Computed values

We ran r2SCAN on interstitial H near the interface of amorphous Al2O3 on amorphous InGa3Zn2O8 (4.1 Å into the amorphous Al2O3 from interface 2, bonded to 1 O at charge +1, bonded to 2 Al at charge -1) (remark: one site in one model; one charge is only metastable; its depth differs with its charge; the same calculation in HSE06 missed its lab check) and found that its +1/-1 CTL referenced to the VBM of amorphous InGa3Zn2O8 is 2.68 eV.
We ran r2SCAN on V_O with added N near the a-HfO2/a-InGa3Zn2O8 interface (distance from interface 2 into the amorphous HfO2: 0.1 Å) (remark: one site in one model; a metastable level in HSE06; the glass itself may hold the carrier; includes a wider rearrangement of the stack; the same calculation in HSE06 missed its lab check) and found that its +3/+2 CTL referenced to the VBM of amorphous InGa3Zn2O8 is 1.14 eV and its +2/+1 CTL referenced to the VBM of amorphous InGa3Zn2O8 is 1.03 eV.